DFT results

At the r²SCAN+rVV10 level, a surface Cu atom (bonded to 9 Cu, and to Cl of the adsorbate; level with the adsorbate-free surface's top heavy atom; one of 8 alike) beside reacted CCl4 (split into CCl2 (on Cu) and 2 × Cl (on Cu)) on bare Cu(111) (coverage 1.14 per nm²) (remark: other products may be lower) shows a shortest Cu-Cu bond distance of 2.48 Å, a length of the longest copper–copper bond of 2.58 Å and a Cu(surface)-Cl(adsorbate) bond distance of 2.39 Å.